According to r2SCAN meta-GGA, Al1 C1 Hf1 (P63/mmc, hexagonal) has an average volume per atom of 14.2 Å^3/atom.